Simulation summary

Formula & Symmetry & Theory & Result \\
\hline
CaAg4In & F-43m & r²SCAN & average QTAIM atomic volume of Ca 14.1 Å³; average QTAIM atomic volume of Ag 20.6 Å³; average QTAIM atomic volume of In 26.0 Å³ \\
Pd8Zn & I4/mmm & r²SCAN & average QTAIM atomic volume of Pd 15.2 Å³; average QTAIM atomic volume of Zn 10.9 Å³ \\
Ni9Ge2Si & No. 123 & r²SCAN & average QTAIM atomic volume of Ni 10.5 Å³; average QTAIM atomic volume of Ge 12.2 Å³; average QTAIM atomic volume of Si 10.7 Å³ \\
KMgRhF6 & No. 74 & r²SCAN & average QTAIM atomic volume of K 23.2 Å³; average QTAIM atomic volume of Mg 4.4 Å³; average QTAIM atomic volume of Rh 12.1 Å³; average QTAIM atomic volume of F 14.9 Å³ \\
Hf6Cu7Zn16 & No. 225 & r²SCAN & average QTAIM atomic volume of Hf 16.2 Å³; average QTAIM atomic volume of Cu 14.0 Å³; average QTAIM atomic volume of Zn 14.3 Å³ \\
CaMg2Pd2Ge2 & No. 166 & r²SCAN & average QTAIM atomic volume of Ca 14.7 Å³; average QTAIM atomic volume of Mg 6.4 Å³; average QTAIM atomic volume of Pd 26.3 Å³; average QTAIM atomic volume of Ge 27.8 Å³ \\
SrRh2Al3 & No. 63 & r²SCAN & average QTAIM atomic volume of Sr 19.8 Å³; average QTAIM atomic volume of Rh 29.9 Å³; average QTAIM atomic volume of Al 11.3 Å³ \\
LiBaErS3 & No. 63 & r²SCAN & average QTAIM atomic volume of Li 3.2 Å³; average QTAIM atomic volume of Ba 26.5 Å³; average QTAIM atomic volume of Er 14.8 Å³; average QTAIM atomic volume of S 31.7 Å³ \\
ordered In0.2Ga0.4Al0.4 & No. 12 & r²SCAN & average QTAIM atomic volume of In 24.3 Å³; average QTAIM atomic volume of Ga 24.4 Å³; average QTAIM atomic volume of Al 13.5 Å³ \\
NaCe3GeS7 & No. 173 & r²SCAN & average QTAIM atomic volume of Na 7.7 Å³; average QTAIM atomic volume of Ce 20.2 Å³; average QTAIM atomic volume of Ge 12.0 Å³; average QTAIM atomic volume of S 27.4 Å³ \\
AuSnBi2 & P4/nmm & r2SCAN+rVV10 & average QTAIM atomic volume of Au 26.1 Å³; average QTAIM atomic volume of Sn 22.8 Å³; average QTAIM atomic volume of Bi 32.6 Å³ \\
La2Mg2Co & No. 123 & r²SCAN & average QTAIM atomic volume of La 28.7 Å³; average QTAIM atomic volume of Mg 25.2 Å³; average QTAIM atomic volume of Co 32.9 Å³ \\
BaAs & P-62m & r2SCAN+rVV10 & average QTAIM atomic volume of Ba 30.9 Å³; average QTAIM atomic volume of As 40.6 Å³ \\
Bi4CdS7 & No. 8 & r2SCAN+rVV10 & average QTAIM atomic volume of Bi 22.5 Å³; average QTAIM atomic volume of Cd 16.9 Å³; average QTAIM atomic volume of S 27.6 Å³ \\
Cs5NbO4F2 & No. 38 & r2SCAN+rVV10 & average QTAIM atomic volume of Cs 35.3 Å³; average QTAIM atomic volume of Nb 12.4 Å³; average QTAIM atomic volume of O 19.7 Å³; average QTAIM atomic volume of F 17.7 Å³ \\
Na2PbNp3S8 & No. 160 & r2SCAN+rVV10 & average QTAIM atomic volume of Na 9.9 Å³; average QTAIM atomic volume of Pb 30.2 Å³; average QTAIM atomic volume of Np 19.5 Å³; average QTAIM atomic volume of S 34.5 Å³ \\
Cu15AuZn4 & No. 123 & r²SCAN & average QTAIM atomic volume of Cu 11.9 Å³; average QTAIM atomic volume of Au 17.9 Å³; average QTAIM atomic volume of Zn 11.7 Å³ \\
ScFeIr & No. 74 & r²SCAN & average QTAIM atomic volume of Sc 10.7 Å³; average QTAIM atomic volume of Fe 13.3 Å³; average QTAIM atomic volume of Ir 23.0 Å³ \\
TlPuCl6 & R-3 & r2SCAN+U & average QTAIM atomic volume of Tl 33.1 Å³; average QTAIM atomic volume of Pu 16.8 Å³; average QTAIM atomic volume of Cl 33.9 Å³ \\
K3HgI3 & No. 148 & r2SCAN+rVV10 & average QTAIM atomic volume of K 23.1 Å³; average QTAIM atomic volume of Hg 43.9 Å³; average QTAIM atomic volume of I 58.7 Å³ \\
VCoIrZn & No. 216 & r²SCAN & average QTAIM atomic volume of V 9.2 Å³; average QTAIM atomic volume of Co 11.9 Å³; average QTAIM atomic volume of Ir 19.7 Å³; average QTAIM atomic volume of Zn 10.5 Å³ \\
BaPdZn3 & No. 63 & r²SCAN & average QTAIM atomic volume of Ba 26.4 Å³; average QTAIM atomic volume of Pd 21.0 Å³; average QTAIM atomic volume of Zn 19.3 Å³ \\
Fr2Hf(BO3)2 & R-3m & r²SCAN & average QTAIM atomic volume of Fr 41.5 Å³; average QTAIM atomic volume of Hf 9.9 Å³; average QTAIM atomic volume of B 1.7 Å³; average QTAIM atomic volume of O 16.4 Å³ \\
ZnGa2AlAs4 & No. 121 & r²SCAN & average QTAIM atomic volume of Zn 15.9 Å³; average QTAIM atomic volume of Ga 16.8 Å³; average QTAIM atomic volume of Al 7.7 Å³; average QTAIM atomic volume of As 31.0 Å³ \\
La2MoTe3O12 & No. 62 & r²SCAN & average QTAIM atomic volume of La 17.8 Å³; average QTAIM atomic volume of Mo 11.2 Å³; average QTAIM atomic volume of Te 20.1 Å³; average QTAIM atomic volume of O 15.5 Å³ \\
Sr5Mg4Ga & No. 123 & r²SCAN & average QTAIM atomic volume of Sr 24.6 Å³; average QTAIM atomic volume of Mg 46.1 Å³; average QTAIM atomic volume of Ga 43.4 Å³ \\
BaS2 & No. 15 & r2SCAN+rVV10 & average QTAIM atomic volume of Ba 26.9 Å³; average QTAIM atomic volume of S 30.3 Å³ \\
LiPb2GaBr6 & No. 146 & r2SCAN+rVV10 & average QTAIM atomic volume of Li 4.0 Å³; average QTAIM atomic volume of Pb 25.7 Å³; average QTAIM atomic volume of Ga 23.4 Å³; average QTAIM atomic volume of Br 39.5 Å³ \\
UIrSi & Pnma & r²SCAN & average QTAIM atomic volume of U 18.9 Å³; average QTAIM atomic volume of Ir 21.9 Å³; average QTAIM atomic volume of Si 14.2 Å³ \\
ScHfNiRh & No. 216 & r²SCAN & average QTAIM atomic volume of Sc 10.2 Å³; average QTAIM atomic volume of Hf 14.2 Å³; average QTAIM atomic volume of Ni 17.9 Å³; average QTAIM atomic volume of Rh 23.4 Å³ \\
ZrAgGa & No. 189 & r²SCAN & average QTAIM atomic volume of Zr 15.8 Å³; average QTAIM atomic volume of Ag 20.1 Å³; average QTAIM atomic volume of Ga 18.7 Å³ \\
Ta3W4 & I4/mmm & r²SCAN & average QTAIM atomic volume of Ta 15.5 Å³; average QTAIM atomic volume of W 17.6 Å³ \\